Calculated properties

Crystal; Space group; Theory; Uniaxial spin fraction at the CB edge (HSE06) [%]; Spin splitting at the bottom of the conduction band with the HSE06 hybrid functional [meV]; HSE06+SOC band gap [eV]; Uniaxial share of the spin texture around the valence band maximum, calculated with HSE06 [%]; VB-edge spin splitting Δ_v from HSE06 [meV]; HSE06 k-linear spin-splitting coefficient at the VBM [eV Å]
SnHgAg2TeSe3; No. 8; HSE06 with spin-orbit coupling; 99; 46; 0.10; 96; 36; 2.64
Zn3SbBr3; No. 6; HSE06 with spin-orbit coupling; 90; 3; 1.53; 99; 5; 0.42